Computed values

Compound & Symmetry & Case & Theory & Remark & Axial ⁹¹Zr hyperfine coupling b (A∥ = a + 2b) [MHz] \\
\hline
monoclinic zirconia & P2$_1$/c, #14 & Ru substitutional on Zr, charge +2, spin 1, about C1 symmetry, nucleus: Zr with 7 O at 2.04 to 2.27 Å, 3.45 Å from the atom with the most spin & r2SCAN on HSE06 geometries & hardly checked against measurements for such a metal; the ground state is unsure; the isotropic part lacks core polarization; in a test radical the isotropic part was over 25% off the all-electron value & -1.14 \\